Computed values

compound; symmetry; case; method; remark; result
Co1 Ni1 O8 Rh4; No. 216; (211) slab; r²SCAN; may be polar; surface energy σ 1.65 J/m^2
Mg2GeO4; Fd-3m; interstitial H; r²SCAN; -; "change in cell volume induced by one extra hydrogen atom 10.2 Å3; change in total magnetic moment of the cell on adding one H atom 0.00 μ_B"